First-principles data

Zr3Co (Pnma), interstitial N
functional: r²SCAN
total magnetic moment of the cell with one extra N atom relative to the pristine cell: 0.00 μ_B

Tm₅PdGe₂ (No. 63), Nᵢ
functional: revTPSS
remark: 4f moments left out
total magnetic moment of the cell with one extra N atom relative to the pristine cell: 0.00 μ_B